Computed values

the PdCu₅(100) surface in C2/m, No. 12 (6.3-Å-thick slab) was studied in PET-MAD-S 1.6 (machine-learned potential), where its γ_surf equals 1.67 J/m2. A nanosheet of Mo₃SSe₄Te in Cm, No. 8 (1-layer-thick film) was studied in DFT-LDA (remark: doubtful: it includes the strain energy of another functional's geometry), where its formation energy equals -0.66 eV per atom. Within PBE+D3(BJ), a sheet of Hf2ZrS2Se4 in Cm (2 layers) is found to have a cleavage energy E_cl of 0.44 J/m2. A sheet of Ga2TeSe in R3m (2 layers) was studied in PBE+rVV10L (remark: doubtful), where its electron affinity χ equals 3.95 eV. the WC-type NbN(112̄0) surface (5.9-Å-thick slab) was studied in RPBE, where its DOS near E_F (about ±0.2 eV) equals 0.606 states/eV per atom. ordered Si₀.₅Sn₀.₅ in P6̄m2, No. 187 was studied in GFN1-xTB (tight binding), where its cell volume per atom equals 27.3 Å³ per atom. Within PET-OMat-S (machine-learned potential), the ordered Mg₀.₅Zn₀.₅Se(112̄0) surface in R3m, No. 160 (4.0-Å-thick slab) is found to have a γ_surf of 0.29 J/m2. Within DFT (PBE), a (010) slab of sinoite (Si₂N₂O) (11.1-Å-thick slab) is found to have an electron affinity χ of 3.54 eV. Within DFT (PBE), Cu at the Ni position (next to 6 Al and 7 Ni) in Ni₅Al₃ in Cmmm, No. 65 (-2% equibiaxial strain parallel to (001), a {110} plane of the underlying tetragonal lattice, Cu doping level 20%) is found to have a DOS near E_F (about ±0.4 eV) of 0.476 states/eV per atom. Within MACE-MPA-0 (machine-learned potential), a neutral vacancy on the As sublattice (6-fold site) in Sb₄As₃Br₃ in P1̄, No. 2 (40-atom host supercell, chemical potentials taken from the elemental phases) (remark: doubtful: it includes the strain energy of another functional's geometry) is found to have a formation energy of 0.33 eV. A neutral native P interstitial in Al₃NPSb in Cm, No. 8 (36-atom simulation cell) was studied in r2SCAN meta-GGA, where its max. displacement of host atoms equals 1.073 angstrom. Within PBE+D3(BJ), O at the N position (site 1 of 4) in ordered In₀.₅Al₀.₅N in Cm, No. 8 (6.25% O-doped) is found to have a calculated widest band gap in the vicinity of the Fermi level of 0.990 eV and a calculated E_gap (HOMO-LUMO) of 0.000 eV. In experiments on In0.5Al0.5N (alloy, wurtzite, P63mc), the optical gap is 2.56 eV (film, sputtered on sapphire, degenerate n-type 10^20-10^21 cm-3, Burstein-Moss shifted).